DFT results

PBEsol gives ordered In0.4Ga0.2Al0.4Sb (I-4m2) a minimum optical phonon frequency ω_min at the Γ point (imaginary modes negative) of 36.85 cm-1.

MACE-MPA-0 (machine-learned potential) predicts that Ti2Ni2AlBi (I-42d) has a minimum optical phonon frequency ω_min at the Γ point (imaginary modes negative) of 79.59 cm-1.

PBEsol gives BaGeNi2 (R-3m) a minimum optical phonon frequency ω_min at the Γ point (imaginary modes negative) of 53.45 cm-1.

PET-MAD-S 1.6 (machine-learned potential) predicts that Ga4LaSc2 (Immm) has a minimum optical phonon frequency ω_min at the Γ point (imaginary modes negative) of 81.63 cm-1.